* O site occupied by F in a stack of amorphous Al₂O₃ between two W(110) contacts with an extra 6.2 O per nm², 1.8 Å from the electrode's outer plane at interface 1, at a site bonded to 1 Al + 3 W, 8.8×10¹³ per cm²: r2SCAN (remark: one site in one model; the defect moves or rebonds away from this site; not checked against measurements) formation energy with the electron reservoir at the electrode Fermi level and F₂ and O₂ molecules as the atomic reservoirs 0.37 eV
* interstitial O in a TiN(001)/m-HfO₂(010)/TiN(001) stack with an excess of 3.7 O per nm², 2.0 Å from the electrode's outer plane at interface 2, 9.4×10¹³ per cm²: LAK (remark: one site in one model; not checked against measurements) E_f(E_F,electrode) relative to molecular O₂ -2.28 eV
* an N vacancy in a stack of amorphous ZrO2 between TiN(001) electrodes, 4.2 Å inside the electrode from interface 1, at a site bonded to 6 Ti, 8.6×10¹³ per cm²: PBEsol (remark: one site in one model; not checked against measurements) E_f(E_F,electrode) relative to molecular N₂ 2.65 eV
* V_O defect in a stack of a-SiO₂ sandwiched between TaN(001) electrodes, with added O at an areal density of 4.0 nm⁻², 9.9 Å from the electrode's outer plane at interface 2, in the amorphous SiO2, at a site bonded to 2 Si, 8.0×10¹³ per cm²: HSE06 (remark: one site in one model; not checked against measurements) E_f(E_F,electrode) relative to molecular O₂ 5.52 eV, O transfer energy from this site to the nearer interface (negative = favourable) 2.22 eV
* La on Hf's site in a stack of monoclinic HfO2(001) between TaC(001) electrodes, 2.6 Å from the electrode's outer plane at interface 1, at a site bonded to 1 C + 5 O, 7.5×10¹³ per cm²: r2SCAN (remark: one site in one model; includes another atom's leaving its site; not checked against measurements) energy of formation with respect to double hexagonal close-packed lanthanum and hexagonal close-packed hafnium, with the Fermi level set by the electrode -0.37 eV
* Mo on Si's site in a stack of amorphous SiO2 between Mo(110) electrodes with 1.8 more O per nm², 2.4 Å from the electrode's outer plane at interface 1, at a site bonded to 4 O, 8.9×10¹³ per cm²: LAK (remark: one site in one model; includes another atom's leaving its site; includes a wider rearrangement of the stack; not checked against measurements) formation energy at the electrode's Fermi level (against bcc Mo and Si) 1.80 eV
* O_i in the Mo(110)/a-Al₂O₃/Mo(110) stack with 6.2 excess O per nm², 3.3 Å inside the electrode from interface 1, 8.9×10¹³ per cm²: PBEsol (remark: one site in one model; not checked against measurements) E_f(E_F,electrode) relative to molecular O₂ -1.19 eV
* oxygen vacancy in a stack of (001)-oriented monoclinic HfO₂ between two TaN(001) electrodes, 6.2 Å from the electrode's outer plane at interface 2, in the monoclinic HfO2, at a site bonded to 3 Hf, 7.5×10¹³ per cm²: HSE06 (remark: one site in one model; not checked against measurements) E_f(E_F,electrode) relative to molecular O₂ 6.66 eV, oxygen scavenging energy of this site, with the O ending as an interstitial in the electrode interior (negative = favorable) 4.60 eV, scavenging energy for moving this site's O into an existing N vacancy in the electrode (negative = favourable) 4.19 eV, O transfer energy from this site to the nearer interface (negative = favourable) 1.00 eV
* H on O's site in a stack of amorphous SiO2 between TiN(001) electrodes with 1.7 more O per nm², 2.0 Å from the electrode's outer plane at interface 1, at a site bonded to 2 Si + 1 Ti, 8.6×10¹³ per cm²: PBEsol (remark: one site in one model; not checked against measurements) formation energy with the electron reservoir at the electrode Fermi level and H₂ and O₂ molecules as the atomic reservoirs 4.96 eV
* interstitial N in a stack of monoclinic HfO2(010) between Pt(111) electrodes, 1.2 Å from the electrode's outer plane at interface 1, 9.4×10¹³ per cm²: PBEsol (remark: one site in one model; not checked against measurements) E_f(E_F,electrode) relative to molecular N₂ 0.04 eV
* C on O's site in a stack of monoclinic HfO2(001) between Ti3AlC(001) electrodes, 1.5 Å from the electrode's outer plane at interface 1, at a site bonded to 2 Hf + 1 Ti, 7.5×10¹³ per cm²: PBEsol (remark: one site in one model; the defect moves or rebonds away from this site; not checked against measurements) formation energy E_form at the metal electrode's Fermi level (chemical potentials from graphite and the O₂ molecule) 4.49 eV
* Si substituting for Hf in a stack of amorphous HfO₂ sandwiched between W(110) electrodes, with 6.2 nm⁻² of excess O, 3.2 Å from the electrode's outer plane at interface 1, in the amorphous HfO2, at a site bonded to 7 O, 8.8×10¹³ per cm²: HSE06 (remark: one site in one model; includes a wider rearrangement of the stack; a hybrid's energy for a metal is a doubtful reference; not checked against measurements) defect formation energy at the electrode's Fermi energy, with chemical potentials taken from Si and hcp Hf 3.34 eV